Calculated properties

- cubic RhPtSi (space group No. 216), point defect Zn$_{Pt}$, 1 in 8: SG4 density of electronic states g(E) within roughly 0.4 eV on either side of the Fermi level 0.272 states/eV per atom
- rhombohedral Mg$_{4}$Pt$_{2}$PdAu (space group No. 166), point defect Ag$_{Pt}$, 1 in 8: r2SCAN density of electronic states g(E) within roughly 0.4 eV on either side of the Fermi level 0.313 states/eV per atom
- Sc6RuP2 (space group P31m), Hf substituting for Sc (11-fold site), 1 in 18: mBEEF density of electronic states g(E) within roughly 0.4 eV on either side of the Fermi level 0.875 states/eV per atom
- Co11Cu3 (space group P-6m2), Au substituting for Cu (site 1 of 2), 16.7% Au: r2SCAN+rVV10 density of electronic states g(E) within roughly 0.4 eV on either side of the Fermi level 0.752 states/eV per atom, spin polarization near E$_{F}$ -64.21 %, cell spin magnetic moment 39.13 μB, largest single-site spin moment (m$_{max}$) 1.938 μB
- MoRh2Ni (space group Amm2): r2SCAN density of electronic states g(E) within roughly 0.4 eV on either side of the Fermi level 0.844 states/eV per atom
- hexagonal Ti$_{6}$CuAl (space group No. 187), point defect Ti$_{i}^{×}$, 24-atom cell: PBEsol density of electronic states g(E) within roughly 0.4 eV on either side of the Fermi level 1.174 states/eV per atom
- rhombohedral TlYbS$_{2}$ (space group No. 166), point defect H$_{i}^{×}$, 28-atom cell: TM density of electronic states g(E) within roughly 0.4 eV on either side of the Fermi level 0.361 states/eV per atom
- orthorhombic Ti$_{3}$TaPt$_{2}$Al$_{6}$ (space group No. 44): r2SCAN density of electronic states g(E) within roughly 0.4 eV on either side of the Fermi level 0.581 states/eV per atom
- Sc3Fe2Cu (space group P4/mmm): LDA (remark: doubtful: the average over energy may be far from the value at the Fermi level itself, and can even change the other way) density of electronic states g(E) within roughly 0.4 eV on either side of the Fermi level 1.115 states/eV per atom
- MnAu12Cu3 (space group P4/mmm), neutral Cu-on-Au antisite (site 1 of 5), 32-atom cell: PBEsol (remark: doubtful) density of electronic states g(E) within roughly 0.4 eV on either side of the Fermi level 0.368 states/eV per atom
- triclinic CsHg (space group No. 2): vdW-DF3-opt1 density of electronic states g(E) within roughly 0.4 eV on either side of the Fermi level 0.714 states/eV per atom
- rhombohedral La$_{2}$FeZnO$_{6}$ (space group No. 148), point defect Sr$_{La}$, 1 in 8: r2SCAN (remark: doubtful: the cells may differ in a second way, such as a distortion that only some of them made, so their differences needn't come from the stated change) density of electronic states g(E) within roughly 0.4 eV on either side of the Fermi level 0.142 states/eV per atom, spin polarization near E$_{F}$ 1.94 %
- monoclinic Pd$_{3}$AgZn (space group No. 12), point defect Au$_{Ag}$, 1 in 6: WC density of electronic states g(E) within roughly 0.4 eV on either side of the Fermi level 0.502 states/eV per atom
- hexagonal YHf$_{2}$Zn$_{6}$ (space group No. 191), point defect Zn$_{Hf}^{×}$, 27-atom cell: PBEsol (remark: doubtful: the average over energy may be far from the value at the Fermi level itself, and can even change the other way) density of electronic states g(E) within roughly 0.4 eV on either side of the Fermi level 0.585 states/eV per atom
- FeSi-type PtAl, point defect Cu$_{Al}$, 1 in 16: BEEF-vdW density of electronic states g(E) within roughly 0.4 eV on either side of the Fermi level 0.310 states/eV per atom
- A15 Nb3Sn (space group Pm-3n): rev-vdW-DF2 density of electronic states g(E) within roughly 0.4 eV on either side of the Fermi level 1.186 states/eV per atom
- cubic IrRh$_{7}$ (space group No. 225), point defect Vac$_{Rh}^{×}$ (next to 2 Ir and 10 Rh), 32-atom cell: HSE06 density of electronic states g(E) within roughly 0.4 eV on either side of the Fermi level 0.917 states/eV per atom
- cubic Nb$_{6}$AlSn (space group No. 200): OFR2 density of electronic states g(E) within roughly 0.4 eV on either side of the Fermi level 1.166 states/eV per atom
- Ti4AuZnC2 (space group P-6m2), Sn substituting for Zn, 1 in 4: OFR2 density of electronic states g(E) within roughly 0.4 eV on either side of the Fermi level 0.627 states/eV per atom
- monoclinic Zr$_{4}$Ta$_{2}$Si$_{3}$C$_{2}$ (space group No. 5): SCAN density of electronic states g(E) within roughly 0.4 eV on either side of the Fermi level 0.386 states/eV per atom
- cubic RhAl$_{2}$ (space group No. 225): PBEsol density of electronic states g(E) within roughly 0.4 eV on either side of the Fermi level 0.451 states/eV per atom
- Au3Sb2 (space group P21/c), neutral Sb-on-Au antisite (4-fold site), 30-atom cell: HSE06 density of electronic states g(E) within roughly 0.4 eV on either side of the Fermi level 0.304 states/eV per atom
- triclinic TaMo$_{3}$S$_{4}$Se$_{4}$ (space group No. 1), point defect Te$_{Se}$ (site 3 of 4), 1 in 8: HSE06+D3(BJ) density of electronic states g(E) within roughly 0.4 eV on either side of the Fermi level 0.199 states/eV per atom
- tetragonal Mg$_{2}$Rh$_{2}$Zn (space group No. 127), point defect Mg$_{Zn}^{×}$, 40-atom cell: r2SCAN density of electronic states g(E) within roughly 0.4 eV on either side of the Fermi level 0.501 states/eV per atom
- trigonal Ti$_{6}$NO (space group No. 163): HSE06 density of electronic states g(E) within roughly 0.4 eV on either side of the Fermi level 0.347 states/eV per atom
- tetragonal HfRhNi$_{2}$ (space group No. 123): r2SCAN density of electronic states g(E) within roughly 0.4 eV on either side of the Fermi level 0.535 states/eV per atom, spin polarization near E$_{F}$ -49.23 %, largest single-site spin moment (m$_{max}$) 0.348 μB
- tetragonal Ir$_{2}$CuZn (space group No. 99): TM density of electronic states g(E) within roughly 0.4 eV on either side of the Fermi level 0.724 states/eV per atom
- monoclinic Nb$_{2}$W$_{4}$PtAl (space group No. 6): HSE06 density of electronic states g(E) within roughly 0.4 eV on either side of the Fermi level 0.710 states/eV per atom
- orthorhombic Zr$_{6}$MoW$_{3}$ (space group No. 38): r2SCAN density of electronic states g(E) within roughly 0.4 eV on either side of the Fermi level 1.320 states/eV per atom, formation energy referenced to the I4/mmm phases of Zr$_{3}$W$_{2}$ and Zr$_{3}$Mo$_{2}$ 0.266 meV/atom
- Mg5Au4Ge (space group P4/mmm), neutral Mg vacancy (site 3 of 3), 40-atom cell: PBEsol density of electronic states g(E) within roughly 0.4 eV on either side of the Fermi level 0.281 states/eV per atom
- orthorhombic TaWV$_{2}$Se$_{8}$ (space group No. 44): r2SCAN+D3(BJ) density of electronic states g(E) within roughly 0.4 eV on either side of the Fermi level 0.337 states/eV per atom, spin polarization near E$_{F}$ -0.50 %, largest single-site spin moment (m$_{max}$) 1.121 μB
- rhombohedral PtCu$_{3}$Al$_{3}$ (space group No. 160): HSE06 density of electronic states g(E) within roughly 0.4 eV on either side of the Fermi level 0.270 states/eV per atom